DFT results

- tetragonal CuMgO2 (I41/amd): r2SCAN meta-GGA hole mass (in the ab plane) 4.6 m_e, hole mass (along c) 3.5 m_e
- monoclinic Tl2UGeTe4 (P2/m): r2SCAN+rVV10 hole mass (along b) 0.39 m_e
- monoclinic Bi2CoO5 (C2/c): r2SCAN+U hole mass (at 9° from the normal to the bc plane) 0.61 m_e, hole mass (along b) 13 m_e, hole mass (at 9° from c) 24 m_e
- monoclinic C6H3N3O2S (P21/c): r2SCAN+rVV10 hole mass (along a) 3.0 m_e, hole mass (along b) 6.9 m_e, hole mass (normal to the ab plane) 45 m_e
- rhombohedral sodium manganese trifluoride (R3c): r2SCAN+U hole mass (in the ab plane) 37 m_e, hole mass (along c) 29 m_e
- rhombohedral LiTlGa2Cl8 (R-3): r2SCAN+rVV10 hole mass (in the ab plane) 7.9 m_e, hole mass (along c) 6.7 m_e
- rhombohedral ordered Rb0.375K0.625Cl (R-3m): r2SCAN+rVV10 hole mass (in the ab plane) 3.7 m_e, hole mass (along c) 3.8 m_e
- NaCa2Cl5 (Cmcm): r2SCAN+rVV10 hole mass (along c) 0.64 m_e, hole mass (along b) 42 m_e
- trigonal KTlCr2O8 (P-3): r2SCAN meta-GGA hole mass (in the ab plane) 4.1 m_e, hole mass (along c) 5.4 m_e
- rhombohedral Cs2Mg(SeO3)2 (R-3m): r2SCAN meta-GGA hole mass (in the ab plane) 10 m_e, hole mass (along c) 6.5 m_e
- orthorhombic BaCd2S3 (Cmc21): r2SCAN+rVV10 hole mass (along c) 0.52 m_e, hole mass (along b) 1.5 m_e, hole mass (along a) 4.3 m_e
- orthorhombic GdAuO3 (Pbcm): r2SCAN meta-GGA hole mass (along b) 1.2 m_e, hole mass (along c) 1.4 m_e, hole mass (along a) 11 m_e
- BiCuOS (P4/nmm): r2SCAN meta-GGA hole mass (in the ab plane) 0.86 m_e, hole mass (along c) 3.2 m_e
- orthorhombic Rb2USe2S2 (Immm): r2SCAN+rVV10 hole mass (along a) 0.71 m_e, hole mass (along b) 1.3 m_e, hole mass (along c) 2.5 m_e
- monoclinic Tl2Cu2TeO6 (C2/m): r2SCAN meta-GGA hole mass (at 7° from [10−1]) 0.78 m_e, hole mass (along b) 2.3 m_e, hole mass (at 19° from [101]) 2.6 m_e
- trigonal ordered Cs0.5Rb1.5OsO4 (P-3m1): r2SCAN meta-GGA hole mass (in the ab plane) 15 m_e
- monoclinic Li3Y2NpSe6 (C2/m): r2SCAN meta-GGA hole mass (along b) 1.1 m_e, hole mass (at 2° from a) 1.2 m_e, hole mass (at 2° from the normal to the ab plane) 11 m_e
- Be2SeS (P-4m2): r2SCAN meta-GGA hole mass (in the ab plane) 0.51 m_e, hole mass (along c) 0.67 m_e
- monoclinic Tl2ScNpSe4 (P2/m): r2SCAN+rVV10 hole mass (along b) 0.27 m_e, hole mass (along a) 8.0 m_e
- orthorhombic Y4O4Se3 (Amm2): r2SCAN meta-GGA hole mass (along b) 0.34 m_e, hole mass (along a) 0.72 m_e, hole mass (along c) 3.1 m_e
- orthorhombic RbErZnTe3 (Cmcm): r2SCAN+rVV10 hole mass (along a) 0.18 m_e, hole mass (along c) 1.3 m_e, hole mass (along b) 2.0 m_e
- MgTiV(PO4)3 (Cc): r2SCAN+U hole mass (at 12° from c) 6.3 m_e, hole mass (along b) 6.8 m_e, hole mass (at 12° from the normal to the bc plane) 30 m_e
- K3USn2S6 (C2/m): r2SCAN+rVV10 hole mass (along a) 0.64 m_e, hole mass (along b) 0.68 m_e
- triclinic BaFeBP2O9 (P-1): r2SCAN+U hole mass (at 17° from [1−11]) 13 m_e, hole mass (at 24° from [111]) 47 m_e